First-principles data

When Ta$_{0.6}$Ge$_{0.4}$O$_{1.67}$N$_{0.42}$ on top of 4H-SiC is calculated with r2SCAN (remark: a learned potential made the glass), the gate dielectric density is 5.99 g/cm^3 and the optical dielectric constant of the insulator is 3.93. When Ga$_{2}$O$_{3}$ on top of GaN is calculated with r2SCAN (remark: a learned potential made the glass), the gate dielectric density is 4.99 g/cm^3 and the optical dielectric constant of the insulator is 3.40. When La$_{0.5}$Y$_{0.5}$O$_{0.91}$N$_{0.39}$ on top of 4H-SiC is calculated with r2SCAN (remark: a learned potential made the glass), the gate dielectric density is 5.47 g/cm^3 and the optical dielectric constant of the insulator is 4.82. We ran r2SCAN on Ga$_{0.6}$Zr$_{0.4}$O$_{1.7}$ on top of 4H-SiC (remark: a learned potential made the glass) and found that its gate dielectric density is 5.08 g/cm^3 and its optical dielectric constant of the insulator is 3.84. We ran r2SCAN on La$_{0.8}$Al$_{0.2}$O$_{1.5}$ on top of 4H-SiC (remark: a learned potential made the glass) and found that its gate dielectric density is 5.61 g/cm^3 and its optical dielectric constant of the insulator is 3.91. When amorphous La0.6P0.4O1.9 on GaN is calculated with r2SCAN (remark: a learned potential made the glass), the gate dielectric density is 4.70 g/cm^3 and the optical dielectric constant of the insulator is 3.18. When Ta$_{0.7}$P$_{0.3}$O$_{2.5}$ on top of GaN is calculated with r2SCAN (remark: a learned potential made the glass), the gate dielectric density is 5.10 g/cm^3 and the optical dielectric constant of the insulator is 3.19. When BeTiO$_{3}$ on top of GaN is calculated with r2SCAN (remark: a learned potential made the glass), the gate dielectric density is 3.00 g/cm^3 and the optical dielectric constant of the insulator is 3.86. When Al$_{0.5}$Si$_{0.5}$O$_{1.07}$N$_{0.46}$ on top of GaN is calculated with r2SCAN (remark: a learned potential made the glass), the gate dielectric density is 2.55 g/cm^3 and the optical dielectric constant of the insulator is 2.74. When La$_{0.6}$Zr$_{0.4}$O$_{1.24}$N$_{0.31}$ on top of 4H-SiC is calculated with r2SCAN (remark: a learned potential made the glass), the gate dielectric density is 5.83 g/cm^3 and the optical dielectric constant of the insulator is 4.87. When AlPO$_{4}$ on top of GaN is calculated with r2SCAN (remark: a learned potential made the glass), the gate dielectric density is 2.14 g/cm^3 and the optical dielectric constant of the insulator is 2.07. When amorphous BLaO3 on GaN is calculated with r2SCAN (remark: a learned potential made the glass), the gate dielectric density is 4.72 g/cm^3 and the optical dielectric constant of the insulator is 3.30. When P$_{2}$Si$_{2}$O$_{9}$ on top of GaN is calculated with r2SCAN (remark: a learned potential made the glass), the gate dielectric density is 2.06 g/cm^3 and the optical dielectric constant of the insulator is 2.04. We ran r2SCAN on Si$_{0.5}$Y$_{0.5}$O$_{1.27}$N$_{0.32}$ on top of 4H-SiC (remark: a learned potential made the glass) and found that its gate dielectric density is 3.88 g/cm^3 and its optical dielectric constant of the insulator is 3.31. When amorphous Y0.6Si0.4O1.7 on 4H-SiC is calculated with r2SCAN (remark: a learned potential made the glass), the gate dielectric density is 4.06 g/cm^3 and the optical dielectric constant of the insulator is 3.13. We ran r2SCAN on amorphous Al0.5Zn0.5O0.76N0.33 on GaN (remark: a learned potential made the glass) and found that its gate dielectric density is 3.73 g/cm^3 and its optical dielectric constant of the insulator is 3.44. When Al$_{0.5}$Hf$_{0.5}$O$_{1.07}$N$_{0.46}$ on top of GaN is calculated with r2SCAN (remark: a learned potential made the glass), the gate dielectric density is 6.77 g/cm^3 and the optical dielectric constant of the insulator is 4.16. When Al$_{0.8}$Sc$_{0.2}$O$_{1.5}$ on top of 4H-SiC is calculated with r2SCAN (remark: a learned potential made the glass), the gate dielectric density is 3.02 g/cm^3 and the optical dielectric constant of the insulator is 2.92. We ran r2SCAN on AlN$_{0.27}$O$_{1.09}$ on top of GaN (remark: a learned potential made the glass) and found that its gate dielectric density is 2.88 g/cm^3 and its optical dielectric constant of the insulator is 2.95. When PTaO$_{5}$ on top of GaN is calculated with r2SCAN (remark: a learned potential made the glass), the gate dielectric density is 4.31 g/cm^3 and the optical dielectric constant of the insulator is 2.86. When Al$_{0.7}$Ti$_{0.3}$ON$_{0.43}$ on top of GaN is calculated with r2SCAN (remark: a learned potential made the glass), the gate dielectric density is 3.21 g/cm^3 and the optical dielectric constant of the insulator is 4.09. When amorphous Al0.7P0.3O1.8 on GaN is calculated with r2SCAN (remark: a learned potential made the glass), the gate dielectric density is 2.42 g/cm^3 and the optical dielectric constant of the insulator is 2.25. When amorphous Ca2Ta2O7 on 4H-SiC is calculated with r2SCAN (remark: a learned potential made the glass), the gate dielectric density is 5.41 g/cm^3 and the optical dielectric constant of the insulator is 3.30. When Ti$_{0.6}$P$_{0.4}$O$_{2.2}$ on top of GaN is calculated with r2SCAN (remark: a learned potential made the glass), the gate dielectric density is 2.46 g/cm^3 and the optical dielectric constant of the insulator is 3.13. When amorphous Al0.5Zr0.5O1.5N0.17 on GaN is calculated with r2SCAN (remark: a learned potential made the glass), the gate dielectric density is 4.32 g/cm^3 and the optical dielectric constant of the insulator is 3.96. We ran r2SCAN on amorphous Si0.6Al0.4O1.1N0.47 on 4H-SiC (remark: a learned potential made the glass) and found that its gate dielectric density is 2.56 g/cm^3 and its optical dielectric constant of the insulator is 2.73. We ran r2SCAN on Al$_{0.5}$Y$_{0.5}$O$_{1.09}$N$_{0.27}$ on top of 4H-SiC (remark: a learned potential made the glass) and found that its gate dielectric density is 4.07 g/cm^3 and its optical dielectric constant of the insulator is 3.61. We ran r2SCAN on Si$_{0.6}$Al$_{0.4}$O$_{1.54}$N$_{0.17}$ on top of GaN (remark: a learned potential made the glass) and found that its gate dielectric density is 2.42 g/cm^3 and its optical dielectric constant of the insulator is 2.40. When AlTaO$_{4}$ on top of GaN is calculated with r2SCAN (remark: a learned potential made the glass), the gate dielectric density is 5.26 g/cm^3 and the optical dielectric constant of the insulator is 3.22. We ran r2SCAN on amorphous La0.6Si0.4O1.24N0.31 on 4H-SiC (remark: a learned potential made the glass) and found that its gate dielectric density is 5.04 g/cm^3 and its optical dielectric constant of the insulator is 3.77. When HfN$_{0.52}$O$_{1.22}$ on top of GaN is calculated with r2SCAN (remark: a learned potential made the glass), the gate dielectric density is 9.63 g/cm^3 and the optical dielectric constant of the insulator is 5.17. When amorphous Si2Y2O7 on GaN is calculated with r2SCAN (remark: a learned potential made the glass), the gate dielectric density is 3.71 g/cm^3 and the optical dielectric constant of the insulator is 2.92.